Q: What does r2SCAN+rVV10 give for the ligand transfer F* + AlCl(CH3)2 → CH3* + AlFCl(CH3), which hands CH3 to a top Sn atom (originally bonded to 6 F) on (001)-oriented SnF4 surface (surface unit cell of 1.65 nm²)?
A: The C-Sn distance at the transition state (a bond that the reaction forms) is 3.08 Å, the Al-F distance at the transition state (a bond that the reaction forms) is 1.91 Å, the Al-C distance at the transition state (a bond that the reaction breaks) is 2.00 Å, the F-Sn distance at the transition state (a bond that the reaction breaks) is 1.97 Å and the lower bound on the transition state's imaginary frequency is 137 cm-1.